DFT results

Q: What does HSE06 on r2SCAN geometries give for an O atom (bonded to 2 In and 1 Ga; to 3 In and 1 Ga without the defect; 2.62 Å from the defect) at two interstitial H from a split H2 (charge 0; as one H on metal and a hydroxyl; the metals nearest to either H are In at 1.8 Å, In at 2.6 Å, In at 2.6 Å, In at 2.6 Å and In at 2.7 Å) in amorphous In-Ga-Zn oxide (In:Ga:Zn = 4:1:1) (remark: such values missed their lab check; a learned potential made the glass)?
A: The quadrupole coupling C_Q of ¹⁷O is 4.03 MHz.

Task: estimate the r2SCAN meta-GGA result for Ba on Zr's site in monoclinic ZrO2 (space group P21/c) (net spin 2 μB at charge +2 and 1 μB at charge +1) (remark: the same atoms are lower as another defect; one charge would lose its carrier to a band).
Answer: mass-weighted displacement ΔQ between the charge states (+2/+1) 2.44 amu^½ Å and largest displacement of an atom between the charge states (+2/+1) 0.17 Å

Task: estimate the DD-RSH-CAM result for interstitial Ag in Cu2O (space group Pn-3m) (remark: this charge state isn't settled).
Answer: distance from the Ag atom to its nearest neighbour, O (charge +1) 2.28 Å and distance from the Ag atom to its nearest neighbour, Cu (charge 0) 2.44 Å

Task: estimate the r2SCAN on r2SCAN+rVV10 geometries result for a Mo atom (bonded to 6 F, and to O of the surface) of intact adsorbed MoF6 on bare bixbyite In2O3(111) (coverage 0.56 per nm²) (remark: partly dissociated, with a bond stretched by over 18%; at best metastable, as a reacted form is lower; a bond of the surface opens; less sure, as electrons probably drifted into a level that the hole pulls down).
Answer: Bader charge of Mo (with the core hole, counting its charge) 2.75 e and adsorbate's gain of Bader electrons with the core hole (which overstates the charge transfer) 0.69

Q: What does optB88-vdW//rev-vdW-DF2 give for the dissociation of adsorbed SiH<sub>3</sub>CH<sub>3</sub> into adsorbed CH<sub>3</sub> and SiH<sub>3</sub> on Si-terminated Mo<sub>3</sub>Si(110) with 7.4 preadsorbed Br atoms per nm² (1.35 nm² surface supercell) (remark: the same calculation in rev-vdW-DF2 missed its lab check on clean surfaces' barriers)?
A: The activation barrier from the adsorbed reactant is 1.56 eV and the energy of the transition state relative to the gas-phase reactant is 1.24 eV.

Q: What does rev-vdW-DF2 give for the bond scission of adsorbed C<sub>2</sub>H<sub>5</sub> that gives C<sub>2</sub>H<sub>4</sub>* and H* on iridium (100) (remark: not checked against measurements)?
A: The reaction energy (each species adsorbed separately) is -0.59 eV.

Task: estimate the PBEsol on HSE06 geometries result for the (S<sub>N</sub> + Si<sub>Al</sub>) complex in wurtzite aluminium nitride (space group P6<sub>3</sub>mc, #186) (charge +1, spin 1/2, about Cs symmetry, nucleus: Si with 3 N at 1.77 to 1.78 Å and 1 S at 2.30 Å, part of the defect and with the most spin).
Answer: net spin on the atom (in its Voronoi cell) 0.348 electrons

Q: What does harmonic transition-state theory on r2SCAN+rVV10//rev-vdW-DF2 give for the reaction SiH3Cl* → SiH2Cl* + H* on Si-terminated IrSi(011) (axes b < a < c) precovered with 2.5 CH2CHCH2 per nm² (1.57 nm² cell) (remark: the same calculation in rev-vdW-DF2 missed its lab check on clean surfaces' barriers; the layer rearranges into a higher form than its reference, and a lower one may exist; DFT didn't follow the whole path)?
A: The log10 of the forward rate constant in s⁻¹ (200 °C) is 8.6, the log10 of the forward rate constant in s⁻¹ (300 °C) is 9.1, the log10 of the forward rate constant in s⁻¹ (400 °C) is 9.4, the log10 of the backward rate constant in s⁻¹ (300 °C, per site at unit coverages) is -11.1 and the log10 of the reaction probability per collision from the gas (300 °C, if the layer doesn't block it) is -3.7.

Q: What does r2SCAN+rVV10 give for TiO<sub>2</sub> in the rutile structure with Sr on 1 of the Ti sites and 1 O site left vacant in 12 formula units (lowest-energy configuration found, zero stress, space group P1) (remark: not checked against measurements; the rutile cell is probably only metastable; the rutile cell is partly reconstructed; the rutile cell can't hold a distortion that may lower it)?
A: The mean bond length of Ti is 1.921 Å, the shortest bond of Ti is 1.729 Å, the effective coordination number of Ti is 5.2, the largest displacement of Ti from its ideal site is 1.85 Å, the mean bond length of Sr is 2.605 Å and the shortest bond of Sr is 2.399 Å.

Task: estimate the r2SCAN meta-GGA result for cubic wolfram (space group Pm-3n, #223) (A15, [110](001) shear, all other σ<sub>ij</sub> = 0).
Answer: volume change (at 21% shear strain) 1.1 % and volume change (at 24.5% shear strain) 1.5 %

Q: What does r2SCAN molecular dynamics give for a recoiling O atom in InGaZnO4 (layered, Ga/Zn-ordered structure, axes b < a < c, bonded to 3 In and 1 Zn, 182-atom cell at 0 K, kicked about 3° off [001], 60° from pointing at a bonded neighbour, on a line that passes 1.7 Å from the Zn atom 4.1 Å ahead, one trajectory after a recoil of 14.3 eV) (remark: may be off, as a trajectory didn't conserve energy well)?
A: The kinetic energy of the struck atom (at 2.57 fs) is 13.56 eV, the kinetic energy of the struck atom (at 4.29 fs) is 12.51 eV, the kinetic energy of the struck atom (at 6.03 fs) is 11.29 eV, the kinetic energy of the struck atom (at 8.78 fs) is 9.43 eV, the kinetic energy of the struck atom (at 12.82 fs) is 7.21 eV and the kinetic energy of the struck atom (at 18.65 fs) is 4.78 eV.

Q: What does HSE06 hybrid DFT give for the (Au<sub>Si</sub> + Se<sub>Si</sub>) complex in diamond cubic elemental silicon (charge +1, spin 1, about C3v symmetry, nucleus: Si with 4 Si at 2.34 to 2.36 Å, 3.86 Å from the atom with the most spin, mean of 6 alike) (remark: the ground state is unsure; the isotropic part lacks core polarization)?
A: The principal ²⁹Si hyperfine value (smallest in size) is -5.01 MHz, the principal ²⁹Si hyperfine value (middle in size) is -5.38 MHz and the principal ²⁹Si hyperfine value (largest in size) is -11.7 MHz.

Task: estimate the LAK on r2SCAN geometries result for an In atom (bonded to 5 O; 2.88 Å from the defect) at an O vacancy holding two H (charge +2; as one H on metal and a hydroxyl; the missing O was bonded to 2 In and 2 Zn; nearest metals Zn at 2.2 Å, In at 2.2 Å, Zn at 2.3 Å, In at 2.6 Å and In at 2.9 Å) in amorphous indium zinc oxide with an atomic In:Zn ratio of 2:1 (remark: such values missed their lab check, which had only other elements; a learned potential made the glass; includes a lasting rearrangement of the glass).
Answer: quadrupole coupling C_Q of ¹¹⁵In -291 MHz

Q: What does r2SCAN + one-dimensional multiphonon theory with HSE06 coupling give for the point defect Cr<sub>Ti</sub> in rutile titanium(IV) oxide (space group P4<sub>2</sub>/mnm, #136) (total spin moment of 1 μB in the +1 charge state and 2 μB in the 0 charge state) (remark: depends on the cell's size; the host also self-traps holes; from an extrapolated curve; other routes probably dominate; such values missed their lab check badly, and real capture can be far faster)?
A: The direct multiphonon capture cross-section at 300 K (hole capture at charge 0) is 5.4e-18 cm².

Task: estimate the rev-vdW-DF2 result for an ordered monolayer of the thiol C6H6S (R-SH → RS* + ½ H2, R = phenyl) on pristine NiAl(110) (packing density 4.33 molecules/nm², 2 per supercell) (remark: this kind of calculation missed its lab check; such tilts were far too large).
Answer: mean tilt of the tails from the surface normal 24 degrees

Task: estimate the r2SCAN meta-GGA result for (100) cleavage through a layer of substitutional In on Mo sites in cubic molybdenum (space group Im-3m, #229) (1 In per 4 primitive in-plane unit cells (planar density 2.52 × 10¹⁴ cm⁻²), electrically neutral cell, fracture plane between layers initially 1.58 Å apart) (remark: r2SCAN probably overstates the clean faces' magnetism).
Answer: largest atomic magnetic moment (at a rigid opening of 2.2 Å) 0.78 μB and largest atomic magnetic moment (rigidly separated, far apart) 0.94 μB

Q: What does HSE06 hybrid DFT give for the point defect Mn<sub>B</sub> in zincblende boron nitride (charge +1, spin 1/2, about D2d symmetry, nucleus: B with 4 N at 1.56 to 1.57 Å, 3.62 Å from the atom with the most spin, mean of 2 alike)?
A: The quadrupole coupling eQVzz/h of ¹¹B is -0.13 MHz and the net spin on the atom (in its Voronoi cell) is 0.000 electrons.

Task: estimate the LAK on r2SCAN geometries result for InGaZnO4 (R3m) with Hf on 4% of the In sites (4.9×10²⁰ cm⁻³) (crystal with Ga and Zn in separate layers, periodic array of neutral dopants, at the undoped r2SCAN lattice, site symmetry 3m, no spin-orbit coupling) (remark: not checked against measurements; another form is close in energy, and other methods may prefer it).
Answer: Fermi level above the conduction band edge 0.750 eV

Q: What does rev-vdW-DF2//r2SCAN+rVV10 give for the reaction Ga(C2H5)* + F* + C2H6(g) → Ga(C2H5)2* + HF(g) at a top Ga atom (originally bonded to 5 F) on amorphous GaF<sub>3</sub> (surface unit cell of 1.39 nm²) (remark: not checked against measurements; a state may be metastable; one site of one small amorphous model)?
A: The reaction energy of the ligand's uptake is 1.66 eV.

Q: What does r2SCAN meta-GGA give for the (N<sub>C</sub> + O<sub>C</sub>) complex in 4H-carborundum (space group P6<sub>3</sub>mc, #186) (at two h-type C lattice sites, spin moment 1 μB in the +2 charge state and 0 μB in the +1 charge state, the +1 state being metastable rather than the lowest-energy form) (remark: the pair isn't bound at some charges; such values missed their lab check)?
A: The relaxation energy (charge +2, from the geometry of charge +1) is 1.11 eV, the Huang Rhys factor (charge +2, from the geometry of charge +1) is 28, the effective phonon energy (charge +2, along the +2/+1 configuration coordinate) is 37 meV, the relaxation energy (charge +1, from the geometry of charge +2) is 0.57 eV, the Huang Rhys factor (charge +1, from the geometry of charge +2) is 14 and the effective phonon energy (charge +1, along the +2/+1 configuration coordinate) is 35 meV.

Task: estimate the optB86b-vdW on r2SCAN geometries result for the point defect Sn<sub>Ta</sub> in hexagonal Ta<sub>5</sub>N<sub>6</sub> (space group P6<sub>3</sub>/mcm, #193) (most favorable crystallographically distinct site) (remark: not checked against measurements).
Answer: solution energy (against bulk Sn and bulk Ta) 4.56 eV

Task: estimate the RPBE result for Cl grain boundary diffusion along the Σ9 (114)[1-10] symmetric tilt boundary in fcc Rh (remark: the same calculation in r2SCAN missed its lab check).
Answer: segregation energy from its most stable site in bulk Rh (negative if bound) -0.86 eV

Task: estimate the r2SCAN meta-GGA result for a perfect crystal of hcp Ru (mode I loading normal to (21-30) at 0 K, fixed cross-section, no shear, slip suppressed by the minimum cell size, tension positive).
Answer: normal stress (at 18% strain) 46.0 GPa, normal stress (at 19.5% strain) 46.1 GPa, normal stress (at 20.25% strain) 46.0 GPa, normal stress (at 21% strain) 45.8 GPa, normal stress (at 24% strain) 44.5 GPa and normal stress (at 27% strain) 42.9 GPa

Task: estimate the HSE06 hybrid DFT result for an adatom of F on free-standing monolayer 2H-WTe2.
Answer: most stable charge with Fermi level in mid gap -1 e, highest stable charge 1 e and lowest stable charge -1 e

Task: estimate the PBEsol on HSE06 geometries result for Nb on Hf's site next to a vacancy of O in monoclinic HfO2 (space group P21/c) (charge +2, spin 1/2, on the O site with 3 Hf at a mean 2.08 Å, about C1 symmetry, nucleus: O with 1 Nb at 1.97 Å and 2 Hf at 2.12 to 2.17 Å, 1.97 Å from the atom with the most spin).
Answer: isotropic ¹⁷O hyperfine coupling a 2.50 MHz, axial ¹⁷O hyperfine coupling b (A∥ = a + 2b) -5.22 MHz, quadrupole coupling eQVzz/h of ¹⁷O -1.85 MHz and net spin on the atom (in its Voronoi cell) 0.058 electrons

Q: What does LAK on r2SCAN geometries give for an O atom (bonded to 1 In, 1 Ga and 2 Zn at 1.92 to 2.17 Å) in amorphous 2:1:3 indium-gallium-zinc oxide (non-defective cell, melt-quench realization 6) (remark: such values missed their lab check; a learned potential made the glass)?
A: The quadrupole coupling C_Q of ¹⁷O is -2.37 MHz.

Task: estimate the harmonic transition-state theory on r2SCAN+rVV10//rev-vdW-DF2 result for the reaction Ru(chd)(CO)3* → Ru(cyclo[CH2CHCHCHCHCH])(CO)3* + H* on Al/Ru-terminated RuAl(110) (chd: 1,3-cyclohexadiene) (remark: the same calculation in rev-vdW-DF2 missed its lab check on barriers; the barrier may be far too high, as the path may not begin at the reactant's lowest pose; the slab's lower magnetic state isn't used).
Answer: log10 of the forward rate constant in s⁻¹ (200 °C) -4.5, log10 of the forward rate constant in s⁻¹ (300 °C) -1.1, log10 of the forward rate constant in s⁻¹ (400 °C) 1.3 and log10 of the reaction probability per collision from the gas (300 °C) 0.0

Task: estimate the rev-vdW-DF2 result for an ordered monolayer of the thiol C10H5F17S (R-SH → RS* + ½ H2, R = 1H,1H,2H,2H-perfluorodecyl) on bare θ-TaN(0001), ending in Ta (3.36 molecules per nm², 1 per cell) (remark: this kind of calculation missed its lab check; such tilts were far too large).
Answer: tilt of the tails from the surface normal 34 degrees

Task: estimate the r2SCAN+rVV10 result for the reaction Hf-O + NH3 → Hf-NH2 + H-O of one molecule with one Hf-O bond in a-HfAl<sub>2</sub>O<sub>5</sub> (at one 2.12 Å bond picked as typical, with the attacked Hf bonded to 6 O, and the leaving O to 2 Al and 1 Hf at angles of 117° and 132° to the bond, before the molecule comes) (remark: a learned potential made the glass).
Answer: Bader charge of the attacked Hf 2.68 e and Bader charge of the leaving O -1.57 e

Q: What does ωB97M-V/SMD//B3LYP-D4 give for the third intermediate in the aqueous cleavage of the Si-O bond of Si(NH2)2(OH)-OSiH3 (a cluster model of silicon oxynitride) by H3PO4 with H3O⁺ (3 further explicit waters, etchant at 1 mol/L, its parts already together, associative path; at this point: adduct)?
A: The Si-O Wiberg bond order (bond to the leaving group) is 0.76, the intrinsic atomic orbital charge on the central Si is 1.87 e and the intrinsic atomic orbital charge on the leaving O is -1.00 e.

Task: estimate the transition-state theory with Eckart tunneling on r2SCAN-D4//ωB97X-D3(BJ) result for the gas-phase abstraction Ni(Me-amd)2 + CH3 → Ni(CH3NC(CH3)NCH2)(Me-amd) + CH4 (Me-amd: N,N'-dimethylacetamidinate) (remark: not checked against measurements).
Answer: log10 of the rate constant in cm³ molecule⁻¹ s⁻¹ (100 °C, high-pressure limit) -14.3, log10 of the rate constant in cm³ molecule⁻¹ s⁻¹ (200 °C, high-pressure limit) -14.0, log10 of the rate constant in cm³ molecule⁻¹ s⁻¹ (300 °C, high-pressure limit) -13.7 and log10 of the rate constant in cm³ molecule⁻¹ s⁻¹ (400 °C, high-pressure limit) -13.6

Task: estimate the RPBE on r2SCAN geometries result for Cd on Ni's site in Ni2Si (space group Pnma) (the lowest of the inequivalent sites) (remark: not checked against measurements).
Answer: solution energy (against bulk Cd and bulk Ni) 2.58 eV